DFT results

Formula  Space group  Method  Theoretical density [g/cc]  Formation energy with respect to competing phases [meV atom⁻¹]  Energy of cohesion [eV per atom]  Density of states at the Fermi level [per eV per atom]
MgMnInS₄  Imma  DFT-r2SCAN  3.64  52  3.78  0.17